Crystal, Symmetry, System, Theory, Remark, Result
V2BC, "Amm2, No. 38", -, HSE06, -, DOS within ~0.2 eV of EF 0.359 states/eV per atom; average vF 5.486 10⁵ m/s
BaRh6Si4, "P-6m2, No. 187", -, PET-MAD-S 1.6 (machine-learned potential), -, C44 93.16 GPa; νH 0.308; polycrystalline longitudinal sound velocity 5.639 km s⁻¹; S-wave velocity of the polycrystalline material 2.971 km s⁻¹; Debye temperature (elastic) 400.5 K
RbCdPO4, "I-4, No. 82", -, r²SCAN, -, V/N 19.0 Å3/atom
Ba6ZrSe8, "Fm-3m, No. 225", -, optB88-vdW, -, electron band mass 0.63 m_e
GaAlPSb, Pmc21, -, HSE06, -, heat of formation -0.39 eV per atom
Sr2Cu2ZrSe5, "C2/m, No. 12", -, MACE-MPA-0 (machine-learned potential), -, Hill shear modulus 23.73 GPa; E_VRH 60.39 GPa; νH 0.273; polycrystalline longitudinal sound velocity 3.720 km s⁻¹; S-wave velocity of the polycrystalline material 2.080 km s⁻¹; Debye temperature (elastic) 239.4 K
Zr2InC, "R3m, No. 160", -, PBEsol, -, C13 61.84 GPa; C33 232.1 GPa; C44 71.86 GPa; orientationally averaged unscreened plasma frequency 3.695 eV; free-carrier plasma energy in the ab plane 4.384 eV; intraband plasma frequency ωp (E ∥ c) 1.586 eV
La3P2Te, "Immm, No. 71", -, r²SCAN+SOC, -, DOS within ~0.4 eV of EF 0.345 states/eV per atom
antiperovskite Sr3SnO, -, (001) in-plane biaxial strain of +1.2%, LDA, -, softest optical mode frequency at q = 0 (negative if unstable) 81.50 cm⁻¹
SrPbCd2O2S2, P3m1, -, r²SCAN+rVV10, -, V/N 21.3 Å3/atom
CaTi2Ir2, I4/mmm, at 5 GPa, HSE06, -, calculated VBM–CBM gap 0.00 eV
MgZn5Se6, "P3m1, No. 156", -, PBEsol, -, V/N 23.0 Å3/atom
BaPb2SnTe4, "P4/mmm, No. 123", -, r²SCAN, -, electron band mass 0.16 m_e
Sn6SiO8, "F-43m, No. 216", under +1.12% shear between [110] and [001], DD-r²SCANH+SOC, -, calculated VBM–CBM gap 2.98 eV
Na3H2F, "P-3m1, No. 164", -, r²SCAN+D3(BJ), -, calculated VBM–CBM gap 4.20 eV
SrAg5, "P6/mmm, No. 191", -, PBEsol, -, softest optical mode frequency at q = 0 (negative if unstable) 50.00 cm⁻¹
TaAgInSn, Pmmm, -, PBEsol, -, softest optical mode frequency at q = 0 (negative if unstable) 83.22 cm⁻¹
MgMoCu2, "P4/mmm, No. 123", -, HISS, -, DOS within ~0.2 eV of EF 0.344 states/eV per atom; average vF 6.734 10⁵ m/s
ordered BaS0.2Se0.8, "Immm, No. 71", -, PBEsol, -, direction-averaged hole mass mh (harmonic mean) 0.479 m_e; Hill shear modulus 23.36 GPa; E_VRH 58.98 GPa; νH 0.262; polycrystalline longitudinal sound velocity 3.811 km s⁻¹
ordered Cd0.2Hg0.4Zn0.4Se, "I-4m2, No. 119", -, PET-OMAD-S (machine-learned potential), -, softest optical mode frequency at q = 0 (negative if unstable) 22.33 cm⁻¹; Tr(κL)/3 at 300 K 1.231 W/(m·K); 300 K lattice thermal conductivity (LTC) transverse to the c axis 1.449 W/(m·K); average lattice thermal conductivity of the isotopically pure crystal at 300 K 1.243 W/(m·K)
ordered Si0.5Ge0.5O2, "Cm, No. 8", -, HSE06, -, calculated VBM–CBM gap 6.59 eV
Ru2Ni4Al3Ge3, "I4/mmm, No. 139", -, SOGGA, -, heat of formation -0.48 eV per atom
W2IrNi, P4/mmm, -, MS-PBEl, -, DOS within ~0.2 eV of EF 0.831 states/eV per atom; average vF 4.092 10⁵ m/s
Na3CuCl4, "I-42m, No. 121", -, PBEsol, -, C33 23.63 GPa; C44 6.18 GPa; νH 0.426; polycrystalline longitudinal sound velocity 3.596 km s⁻¹; S-wave velocity of the polycrystalline material 1.288 km s⁻¹; Debye temperature (elastic) 146.8 K
Cu2HgGeSe2Te2, "Fmm2, No. 42", -, PBEsol, -, Debye temperature (elastic) 205.7 K
Ba2AuSi, R3m, -, OFR2, -, heat of formation -0.56 eV per atom
LiCo2GaS4, "I-42m, No. 121", -, r²SCAN, -, electron band mass 1.64 m_e
YScInN3, "P2/m, No. 10", -, PBEsol, without LO-TO splitting, highest Γ-point phonon frequency 618 cm⁻¹
CaIn2As2, R-3m, -, r²SCAN+D4, -, heat of formation -0.76 eV per atom
Cd5MgS4Te2, "P3m1, No. 156", -, PBEsol, -, softest optical mode frequency at q = 0 (negative if unstable) 19.92 cm⁻¹
Cs2AgAuTiS4, "C222, No. 21", P = 1.5 GPa, PBEsol, -, V/N 25.3 Å3/atom
Ba4PBiO, I4mm, -, HSEsol, -, electron band mass 0.24 m_e